First-principles data

According to optB88-vdW//rev-vdW-DF2, HCOO* on Ru(0001) at an EtCp precoverage of 1.3 nm⁻² (1.59 nm² of surface per periodic cell) (remark: the same calculation in rev-vdW-DF2 missed its lab check on clean surfaces) has a reaction energy to form it from the gases H2O, CH4 and H2 of 0.43 eV. According to optB88-vdW//rev-vdW-DF2, SiHCH3* on Co(0001) (remark: the same calculation in rev-vdW-DF2 missed its lab check) has a reaction energy to form it from the gases CH4, SiH4 and H2 of -1.11 eV.